Simulation summary

Compound  Symmetry  Theory  Percent change of axes for 1 percent of volume (a)  Percent change of axes for 1 percent of volume (c)
SbSiSe3  R-3  r2SCAN+rVV10  0.14  0.72
RhIn3  P42/mnm  r2SCAN meta-GGA  0.27  0.46